Calculated properties

We ran r²SCAN on WMoO6 (R3m) (-0.5% biaxial strain in the (0001) plane) and found that its strain energy per atom is 0.641 meV/atom and its average in-plane stress (σxx + σyy)/2 (tensile > 0) is -1.202 GPa. When tetragonal Rh4Cu2In2BC (I4/mmm, tetragonal) is calculated with WC (remark: doubtful: it includes the strain energy of another functional's geometry), the heat of formation is -0.13 eV per atom.